First-principles data

## amorphous In-Ga mixed oxide with a molar In-to-Ga ratio of 1:5, Ga atom (with a share of the trapped electrons; neighbours O at 1.91, 1.94, 2.09 and 2.25 Å; nearest metal Ga at 2.65 Å; 1.48 Å from the defect) at an O vacancy (charge 0; the missing O was bonded to 3 Ga; nearest metals Ga at 1.5 Å, Ga at 1.6 Å, Ga at 2.1 Å, Ga at 3.3 Å and Ga at 3.4 Å)
r²SCAN results
remark: not checked against measurements; a learned potential made the glass; with the core hole its sign may differ
initial-state ΔBE(Ga 1s) vs. the Ga mean in the defect-free film: 0.46 eV
initial-state gallium 1s core-electron binding energy minus that of the same atom without the defect: 0.08 eV

## Ga2O3 in the amorphous phase, Ga atom (with a share of the trapped electrons; neighbours O at 1.87, 1.90 and 1.97 Å; nearest metal Ga at 2.49 Å; 1.63 Å from the defect) at an O vacancy (charge 0; the missing O was bonded to 2 Ga; nearest metals Ga at 1.4 Å, Ga at 1.6 Å, Ga at 2.7 Å, Ga at 3.6 Å and Ga at 3.6 Å)
r²SCAN results
remark: not checked against measurements; a learned potential made the glass; with the core hole its sign may differ
initial-state ΔBE(Ga 1s) vs. the Ga mean in the defect-free film: 0.06 eV
initial-state gallium 1s core-electron binding energy minus that of the same atom without the defect: 0.27 eV

## amorphous In-Ga mixed oxide with a molar In-to-Ga ratio of 1:2, Ga atom (bonded to 4 O; 3.72 Å from the defect) at an O vacancy holding one H (charge -1; as H on metal; the missing O was bonded to 2 In and 2 Ga; nearest metals In at 1.8 Å, Ga at 2.0 Å, In at 2.1 Å, Ga at 2.5 Å and Ga at 3.7 Å)
r²SCAN results
remark: not checked against measurements; a learned potential made the glass; metals trap two of the electrons, and in HSE06 such forms are almost never as stable as charge +1; without the cell's charged background, about 0.2 eV higher per unit of positive charge; with the core hole its sign may differ
initial-state ΔBE(Ga 1s) vs. the Ga mean in the defect-free film: 0.27 eV
initial-state gallium 1s core-electron binding energy minus that of the same atom without the defect: -0.14 eV

## amorphous Ga-Zn mixed oxide with a molar Ga-to-Zn ratio of 5:1, Ga atom (bonded to 4 O; 2.82 Å from the defect) at interstitial H (charge -1; as H on metal; nearest metals Ga at 1.5 Å, Ga at 2.7 Å, Ga at 2.8 Å, Ga at 3.2 Å and Zn at 3.4 Å)
r²SCAN results
remark: not checked against measurements; a learned potential made the glass; usually not the lowest form at this charge; without the cell's charged background, about 0.2 eV higher per unit of positive charge; with the core hole its sign may differ
initial-state ΔBE(Ga 1s) vs. the Ga mean in the defect-free film: 0.13 eV
initial-state gallium 1s core-electron binding energy minus that of the same atom without the defect: 0.08 eV

## amorphous In-Ga-Zn oxide (In:Ga:Zn = 1:4:1), Ga atom (bonded to 4 O; 3.23 Å from the defect) at interstitial H (charge +1; as a hydroxyl; nearest metals Zn at 2.5 Å, Ga at 2.5 Å, Ga at 2.6 Å, Zn at 2.6 Å and Ga at 2.7 Å)
r²SCAN results
remark: not checked against measurements; a learned potential made the glass; without the cell's charged background, about 0.2 eV higher per unit of positive charge; with the core hole its sign may differ
initial-state ΔBE(Ga 1s) vs. the Ga mean in the defect-free film: -0.58 eV
initial-state gallium 1s core-electron binding energy minus that of the same atom without the defect: -0.08 eV

## amorphous Ga-Zn mixed oxide with a molar Ga-to-Zn ratio of 2:1, Ga atom (bonded to 4 O; 3.96 Å from the defect) at interstitial H (charge -1; as H on metal; nearest metals Ga at 1.6 Å, Zn at 1.8 Å, Ga at 3.0 Å, Ga at 3.1 Å and Ga at 3.2 Å)
r²SCAN results
remark: not checked against measurements; a learned potential made the glass; usually not the lowest form at this charge; includes a lasting rearrangement of the glass; without the cell's charged background, about 0.2 eV higher per unit of positive charge; with the core hole its sign may differ
initial-state ΔBE(Ga 1s) vs. the Ga mean in the defect-free film: -0.06 eV
initial-state gallium 1s core-electron binding energy minus that of the same atom without the defect: -0.13 eV

## a-In–Ga–Zn–O with cation ratio In:Ga:Zn = 2:3:1, Ga atom (bonded to 4 O; 3.50 Å from the defect) at an O vacancy holding two H (charge +2; as one H on metal and a hydroxyl; the missing O was bonded to 1 In and 2 Ga; nearest metals Ga at 1.9 Å, In at 2.1 Å, Ga at 2.5 Å, In at 3.1 Å and Ga at 3.5 Å)
r²SCAN results
remark: not checked against measurements; a learned potential made the glass; without the cell's charged background, about 0.2 eV higher per unit of positive charge; with the core hole its sign may differ
initial-state ΔBE(Ga 1s) vs. the Ga mean in the defect-free film: -0.08 eV
initial-state gallium 1s core-electron binding energy minus that of the same atom without the defect: 0.02 eV

## amorphous In-Ga mixed oxide with a molar In-to-Ga ratio of 2:1, Ga atom (bonded to 4 O; to 5 O without the defect; 4.00 Å from the defect) at an O vacancy (charge 0; the missing O was bonded to 2 In and 1 Ga; nearest metals In at 1.7 Å, In at 1.9 Å, Ga at 2.0 Å, In at 3.6 Å and In at 3.8 Å)
r²SCAN results
remark: not checked against measurements; a learned potential made the glass; with the core hole its sign may differ
initial-state ΔBE(Ga 1s) vs. the Ga mean in the defect-free film: 0.03 eV
initial-state gallium 1s core-electron binding energy minus that of the same atom without the defect: 0.16 eV